| Crystal | Symmetry | Functional | Bulk modulus B_0 [GPa] |
|---|---|---|---|
| BiSb2Te3 | No. 164 | DFT-r2SCAN | 24 |
| Sr2CuInO3S | No. 129 | DFT-r2SCAN | 93 |
| Gd4CCl5 | C2/m | DFT-r2SCAN | 37 |
| AgCu2GeTe4 | I-42m | r²SCAN+rVV10 | 57 |
| Hf3TiIn2C2 | No. 156 | DFT-r2SCAN | 137 |
| ScTi2N | No. 65 | DFT-r2SCAN | 126 |
| SrGa2B2O7 | No. 63 | r²SCAN+rVV10 | 96 |
| Li5Ba2Cd12 | No. 166 | r²SCAN+rVV10 | 39 |
| CuScSnS3 | No. 36 | r²SCAN+rVV10 | 48 |
| Nd3ZnO | No. 63 | r²SCAN+rVV10 | 69 |
| LiLaO2 | No. 14 | DFT-r2SCAN | 108 |
| HoY3Fe4Ge8O28 | No. 1 | r²SCAN+U | 117 |